Computed values

crystal	space group	case	functional	atomic volume [A^3/atom]
La4SbP2Te	P2/m	-	LDA	29.3
SrW2S6	C2/m	-	r²SCAN	23.9
BaSr2S3	C2/m	-	HSE06	29.3
HfSe	P63/mmc	-	PBEsol	18.7
La4PTe3	Cmmm	-	PBEsol	31.2
HfZrAg8	C2/m	uniaxial [100] strain of +3.6%	r²SCAN	18.2
Nb3Si2	P4/mbm	at a pressure of 5 GPa	r²SCAN	15.5
FrCsPtH2	P4/nmm	-	r²SCAN	27.1
HfZrTi2O8	P422	-	SevenNet-l3i5 (machine-learned potential)	10.7
Bi8Te3	R-3m	-	r²SCAN+D3(BJ)	35.1
Ti2SnS3Se3	P3m1	-	r²SCAN+rVV10	22.0
TiAu4	I4/m	uniaxial [110] strain of +1.5%	HSE12	16.9